Simulation summary

HSE gives a (11-20)-oriented In3Al2N4As surface in R3m, #160 (t_film = 3.5 Å) an E_vac − E_CBM of 3.6 eV. N12-SX gives a (001) surface slab of In2HfO5 (film thickness ~11 Å, plane indexed on the ordered lattice) an E_vac − E_CBM of 3.3 eV. HSE gives a (100)-oriented In5PAs4 surface in Imm2, #44 (t_film = 4.3 Å) an E_vac − E_CBM of 3.3 eV. r²SCAN+D3(BJ) gives a (110)-oriented RbScO2 surface in I-42d, #122 (t_film = 4.2 Å) an E_vac − E_CBM of 1.4 eV. WC gives a (100)-oriented ZnO surface in I4/m, #87 (t_film = 8.2 Å) an E_vac − E_CBM of 4.2 eV. Experimentally, ZnO (wurtzite, P63mc) has an electron affinity of 4.35 eV. BLYP predicts that the (010) surface of CaYCuTe3 in P21/m (4.2 Å film) has an E_vac − E_CBM of 3.1 eV. N12-SX predicts that a (11-20)-oriented HgIn4P4S surface in R3m, #160 (t_film = 4.2 Å) has an E_vac − E_CBM of 3.2 eV. r²SCAN+D4 predicts that a (100)-oriented Ba2Sr2P2O surface in I4/mmm, #139 (t_film = 4.8 Å) has an E_vac − E_CBM of 1.3 eV. HSE predicts that a (110)-oriented AuO surface in I41/a, #88 (t_film = 9.6 Å) has an E_vac − E_CBM of 6.2 eV. HSE predicts that a (110) film of La3CuO6 (about 10 Å thick (on the ordered crystal's own axes), with Se for the outermost O) has an E_vac − E_CBM of 5.0 eV. HSE predicts that a free-standing 2D crystal of In2SiS3 in P-1, #2 (1L) has an E_vac − E_CBM of 2.5 eV. LDA predicts that the (001) surface of pyrite-type FeTe2 in Pa-3 (9.3 Å film) has an E_vac − E_CBM of 4.6 eV. rMS-RPBEl predicts that a free-standing 2D crystal of Sb2S2Te in R-3m, #166 (3-layer) has an E_vac − E_CBM of 4.7 eV. GGA-PBEsol predicts that a sheet of Ga2TeS has an E_vac − E_CBM of 4.2 eV. optB86b-vdW gives a (001)-oriented SiGe surface in P4122, #91 (6.9 Å slab, dangling bonds saturated with H) an E_vac − E_CBM of 3.7 eV. HSE predicts that a (110)-oriented beta-TaNO surface in P21/c, #14 (t_film = 3.5 Å) has an E_vac − E_CBM of 3.5 eV.